First-principles data

Q: What does r2SCAN give for CsTl2(CO3)2 (P-1)?
A: The absorption of a small sphere in water (400 to 700 nm) is 7.0 μm²/μm³ and the absorption of a small sphere in water (700 to 1350 nm) is 7.1 μm²/μm³.

Task: estimate the r2SCAN result for V2CuAl (I4/mmm).
Answer: absorption of a small sphere in water (400 to 700 nm) 8.9 μm²/μm³ and absorption of a small sphere in water (700 to 1350 nm) 4.7 μm²/μm³